First-principles data

Formula & Symmetry & Case & Theory & Phonon-limited resistivity at 77 K by Ziman's formula [μΩ cm] \\
\hline
ScHfTiN3 (scandium hafnium titanium nitride) & Imm2 & spin-orbit: if heavy & the Boltzmann equation for a metal (r2SCAN, scaled by Ziman's formula, with PBEsol's spin-orbit correction) & 1.66 \\
Sc4Te4Se & C2/m & - & the Boltzmann equation for a metal (r2SCAN, scaled by Ziman's formula, with PBEsol's spin-orbit correction) & 11.53 \\